DFT results

Compound  Space group  Method  Result
ordered Sn₀.₅Ge₀.₅S₂  I4̄  PET-OMAD-S (machine-learned potential)  shear modulus (Hill average) 9.86 GPa; Young's modulus (Hill average) 24.49 GPa; elastic constant C11 29.59 GPa; elastic constant C12 -0.16 GPa; elastic constant C13 18.09 GPa; elastic constant C33 31.61 GPa
Au₄SnSiBi₄  Pm  PET-OMAD-S (machine-learned potential)  shear modulus (Hill average) 9.03 GPa; Young's modulus (Hill average) 25.79 GPa; highest zone-centre vibration of the computed cell 307.6 cm⁻¹; energy of mixing from Au2SnBi2 and Au2SiBi2 in the P21/m structure 13.05 meV/atom; Poisson's ratio (Hill average) 0.428; longitudinal speed of sound in a polycrystal 2.470 km/s
Nb2RuMo4  R3m  SevenNet-l3i5 (machine-learned potential)  shear modulus (Hill average) 53.18 GPa; Young's modulus (Hill average) 148.0 GPa; elastic constant C11 304.9 GPa; elastic constant C12 191.7 GPa; elastic constant C13 182.1 GPa; elastic constant C33 318.1 GPa
CuAl4  R-3m  EAM (force field)  shear modulus (Hill average) 31.67 GPa; Young's modulus (Hill average) 84.64 GPa; elastic constant C11 143.8 GPa; elastic constant C12 72.03 GPa; elastic constant C13 60.39 GPa; elastic constant C33 111.5 GPa
MgScYAl  F4̄3m  PET-OMAD-S (machine-learned potential)  shear modulus (Hill average) 33.89 GPa; Young's modulus (Hill average) 84.46 GPa; elastic constant C11 74.01 GPa; elastic constant C12 46.14 GPa; elastic constant C44 60.52 GPa; Poisson's ratio (Hill average) 0.246
IrPt₂Sn  P4/mmm  PET-OMat-S (machine-learned potential)  shear modulus (Hill average) 83.92 GPa; Young's modulus (Hill average) 222.5 GPa; elastic constant C11 300.5 GPa; elastic constant C12 170.5 GPa; elastic constant C13 167.9 GPa; elastic constant C33 301.2 GPa
BaSr₂La₄O₉  R3  PBEsol  shear modulus (Hill average) 29.29 GPa; Young's modulus (Hill average) 79.79 GPa; elastic constant C11 149.7 GPa; elastic constant C12 83.80 GPa; elastic constant C13 60.07 GPa; elastic constant C33 160.2 GPa
ordered InP₀.₇₅Sb₀.₂₅  I4̄2m  PET-OMat-S (machine-learned potential)  shear modulus (Hill average) 28.10 GPa; Young's modulus (Hill average) 71.22 GPa; elastic constant C11 76.40 GPa; elastic constant C12 38.63 GPa; elastic constant C13 38.72 GPa; elastic constant C33 73.91 GPa
Fe₇Al₂  P3̄m1  MACE-MPA-0 (machine-learned potential)  shear modulus (Hill average) 81.28 GPa; Young's modulus (Hill average) 210.9 GPa; elastic constant C11 307.3 GPa; elastic constant C12 119.1 GPa; elastic constant C13 92.84 GPa; elastic constant C33 336.8 GPa
TiCu2Ga  P4/mmm  PET-MAD-S 1.6 (machine-learned potential)  shear modulus (Hill average) 43.34 GPa; Young's modulus (Hill average) 116.0 GPa; energy relative to the Fm-3m structure 110.3 meV/atom; Poisson's ratio (Hill average) 0.338; longitudinal speed of sound in a polycrystal 4.868 km/s; transverse speed of sound in a polycrystal 2.409 km/s
Cu2PtAl3  Cmmm  PET-OMat-S (machine-learned potential)  shear modulus (Hill average) 39.68 GPa; Young's modulus (Hill average) 108.2 GPa; Poisson's ratio (Hill average) 0.364; longitudinal speed of sound in a polycrystal 4.808 km/s; transverse speed of sound in a polycrystal 2.224 km/s; elastic Debye temperature 310.2 K
Ag₂HgGeS₂Se₂  C2  MACE-MPA-0 (machine-learned potential)  shear modulus (Hill average) 12.06 GPa; Young's modulus (Hill average) 33.17 GPa; Poisson's ratio (Hill average) 0.375; longitudinal speed of sound in a polycrystal 3.238 km/s; transverse speed of sound in a polycrystal 1.448 km/s; elastic Debye temperature 164.9 K
ordered In₀.₇₅Al₀.₂₅Bi  P4̄m2  PET-OMat-S (machine-learned potential)  shear modulus (Hill average) 15.26 GPa; Young's modulus (Hill average) 39.57 GPa; elastic constant C11 56.58 GPa; elastic constant C12 15.14 GPa; elastic constant C13 25.45 GPa; elastic constant C33 46.44 GPa
Rb₂CaCl₄  I4/mmm  PET-MAD-S 1.6 (machine-learned potential)  shear modulus (Hill average) 10.20 GPa; Young's modulus (Hill average) 26.20 GPa; elastic constant C11 48.36 GPa; elastic constant C12 4.72 GPa; elastic constant C13 9.44 GPa; elastic constant C33 38.32 GPa
Sc4IrAu  P4/mmm  PET-OMat-S (machine-learned potential)  shear modulus (Hill average) 33.34 GPa; Young's modulus (Hill average) 87.73 GPa; elastic constant C11 132.4 GPa; elastic constant C12 59.72 GPa; elastic constant C13 67.68 GPa; elastic constant C33 80.93 GPa
RuNiCuAl₂  I4mm  SevenNet-l3i5 (machine-learned potential)  shear modulus (Hill average) 64.17 GPa; Young's modulus (Hill average) 171.4 GPa; elastic constant C11 239.5 GPa; elastic constant C12 151.3 GPa; elastic constant C13 131.3 GPa; elastic constant C33 257.6 GPa